Simulation summary

When Al3GeLiSb2 in Imm2, orthorhombic (carriers: holes) is calculated with PBEsol, with HSE06's band energies, the hole weighted mobility μ_w is 150 cm2/V·s, the hole transport relaxation time τ_h is 150 fs, the abs(S) at n_h = 10¹⁸ cm⁻³ (same model) is 300 μV K⁻¹ and the hole DOS effective mass from the HSE06 band structure is 0.31 m₀.